Calculated properties

According to LAK on r2SCAN geometries, an O atom (bonded to 2 Ga and 2 Zn; 3.21 Å from the defect) at an O vacancy (charge 0; the missing O was bonded to 3 In and 1 Zn; nearest metals In at 1.9 Å, Zn at 1.9 Å, In at 2.1 Å, In at 3.2 Å and Zn at 3.5 Å) in amorphous indium gallium zinc oxide with an atomic ratio of In:Ga:Zn = 3:2:1 (remark: such values missed their lab check; a learned potential made the glass; it may ionize in a larger cell) has a C_Q (e²qQ/h) of ¹⁷O of 2.89 MHz.
At the GGA-PBEsol level, Ni_i in zinc-blende gallium(III) arsenide (F-43m, #216) (lowest-energy structure on the migration pathway) (remark: the same calculation in r2SCAN missed its lab check) shows a defect relaxation volume for q = 0 of 7.1 Å3.
At the CCSD(T)//ωB97X-D3(BJ) level, the gas-phase dissociative ionization e⁻ + IrH(chd) → IrH + chd⁺ + 2 e⁻ (chd: 1,3-cyclohexadiene) (remark: not checked against measurements; some of this molecule's thresholds have a large triples correction) shows a thermochemical onset at 0 K of 11.39 eV.
According to optB86b-vdW on r2SCAN geometries, Os on Si's site in TiSi2 (Fddd) (rich limits set by the pure elements or spontaneous vacancies, ignoring other compounds) (remark: not checked against measurements) has a solution energy of Os under Ti-rich conditions, relative to bulk Os of 0.74 eV and a solution energy of Os under Si-rich conditions, relative to bulk Os of 1.57 eV.
According to transition-state theory with Eckart tunneling on CCSD(T)//ωB97X-D3(BJ), the homogeneous gas-phase protolytic reaction between MoOCl4 and CH3CH2OH producing MoO(CH3CH2O)Cl3 and HCl (remark: the same calculation in ωB97M-V missed its lab check on rates; its basis overbinds saddles with such heavy atoms, so the barrier is probably too low) has a log₁₀[k_∞(100 °C)/(cm³ molec⁻¹ s⁻¹)] of -15.0, a log₁₀[k_∞(200 °C)/(cm³ molec⁻¹ s⁻¹)] of -14.9, a log₁₀[k_∞(300 °C)/(cm³ molec⁻¹ s⁻¹)] of -14.9 and a log₁₀[k_∞(400 °C)/(cm³ molec⁻¹ s⁻¹)] of -14.8.
At the r²SCAN level, an O atom (bonded to 3 In and 1 Zn; 3.13 Å from the defect) at an O vacancy (charge +2; the missing O was bonded to 4 In; nearest metals In at 2.0 Å, In at 2.2 Å, In at 2.3 Å, In at 2.3 Å and Ga at 3.4 Å) in amorphous indium gallium zinc oxide with an atomic ratio of In:Ga:Zn = 10:1:1 (remark: such values missed their lab check; a learned potential made the glass) shows a C_Q (e²qQ/h) of ¹⁷O of -1.57 MHz and a quadrupolar asymmetry of 0.32.
At the r²SCAN level, an In atom (with a share of the trapped electrons; neighbours O at 2.04, 2.10 and 2.16 Å; nearest metal In at 2.77 Å; 2.69 Å from the defect) at interstitial H (charge -1; as a hydroxyl; nearest metals Zn at 2.5 Å, Zn at 2.5 Å, In at 2.7 Å, Zn at 2.7 Å and Zn at 2.8 Å) in amorphous indium gallium zinc oxide with an atomic ratio of In:Ga:Zn = 1:1:4 (remark: such values missed their lab check, which had only other elements; a learned potential made the glass; metals trap two of the electrons, and in HSE06 such forms are almost never as stable as charge +1; includes a lasting rearrangement of the glass) shows a ¹¹⁵In quadrupole coupling C_Q (eQV_zz/h) of -290 MHz and a quadrupolar asymmetry of 0.79.
At the r2SCAN+rVV10 level, rock salt AlN with As on 2.08% of the anion sites (Al48N47As periodic cell, no epitaxial constraint, relaxed lattice) (remark: this method missed its lab check) shows a total energy relative to the wurtzite structure of 366.1 meV per formula unit.
According to ωB97M-V/SMD//B3LYP-D4, scission of the Zn-O linkage in Zn(OH)(H2O)2-OSn(OH)3, a cluster model for an oxide containing In, Ga, Zn or Sn such as IGZO or ITO, by H2C2O4 in water (1 M etchant, 3 more waters treated explicitly, bond from the metal to the incoming group forms first) (remark: this method missed its lab check; includes the metal's uptake of water; the metal may hold too few waters; forms with a further bridge, which can be much lower, were left out) has an electronic energy of TS2 (Zn–O bond formation) relative to separated reactants of -218.4 kJ/mol and an electronic energy change from separated reactants to the second intermediate, in which the metal has gained a ligand other than water and the bond is still intact of -235.5 kJ/mol.
At the RPBE level, interstitial B diffusion along the Σ3 (112)[1-10] symmetric tilt boundary of CsCl-type RhAl (remark: not checked against measurements) shows an E_seg relative to the same defect in bulk RhAl (negative = bound) of -1.99 eV.
At the PBEsol on HSE06 geometries level, S_O-Na_Zn in B4 zinc(II) oxide (charge 0, spin 1/2, about C3v symmetry, nucleus: Zn with 3 O at 1.93 to 1.96 Å and 1 S at 2.28 Å, 2.28 Å from the atom with the most spin, mean of 3 alike) (remark: this charge is never the stable one; not a gapped ground state in this method; the isotropic part lacks core polarization) shows an isotropic part of the zinc-67 hyperfine coupling of -6.69 MHz and an axial component (A∥ − A_iso)/2 of the ⁶⁷Zn hyperfine tensor of -1.10 MHz.
At the rev-vdW-DF2 level, the decomposition of AlCl3* to AlCl2* + Cl* over Al/Sc-terminated Al3Sc(111) in the presence of preadsorbed atomic bromine (7.7 atoms/nm²) (surface cell area 1.16 nm²) (remark: the saddle has no imaginary mode on a rigid slab) shows an Al–Cl distance in the transition state, breaking bond of 2.79 Å, a net Bader charge of the adsorbate at the transition state of -0.62 e and a ZPE correction to the forward barrier of -0.01 eV.